We ran DFT (PBEsol) on CdMgSeS (I2₁2₁2₁) (1 + 1 superlattice) and found that its mean interatomic distance between sulfur and its 4 nearest neighbouring atoms is 2.501 Å.